HSE06 predicts that ZrPdAs [P6_3/mmc, no. 194] has a calculated HOMO-LUMO energy gap ΔEHL of 0.037 eV.

PBEsol predicts that a (110)-oriented AgAuSn surface [F-43m, no. 216] (d_slab = 9.0 Å) has an E_surf of 0.8 J/m2.

TPSSh gives a substitutional Be impurity at the Fe site in LiLa2FeO6 [R-3, no. 148] (1/4 substitution) (remark: not the ground state) a calculated largest gap near EF of 1.575 eV, a calculated HOMO-LUMO energy gap ΔEHL of 1.575 eV, a total spin moment per cell of 6 μB and a largest single-site spin moment (m_max) of 2.508 μB.

r2SCAN+D4 predicts that a substitutional Hg impurity at the Ag site in lunar caustic [R-3c, no. 167] (1/6 substitution) (remark: doubtful: it includes the strain energy of another functional's geometry) has a substitutional energy of 1.0 eV.

MS-PBEl gives a (11-20)-oriented Hf2N2Se surface [P6_3/mmc, no. 194] (d_slab = 5.4 Å) a CBM depth below vacuum of 4.7 eV.

PET-OMat-S+D3(BJ) (machine-learned potential) predicts that Al5P2Sb3 [R3m, no. 160] (remark: without LO-TO splitting) has a highest Γ-point phonon frequency of 434 1/cm.

r2SCAN predicts that the (100) surface of Sc5As4S [I4/m] (8.5 Å film) has an E_surf of 1.0 J/m2.

r2SCAN+rVV10 gives a (11-20)-oriented CsScS2 surface [P6_3/mmc, no. 194] (d_slab = 3.8 Å) an E_surf of 0.4 J/m2.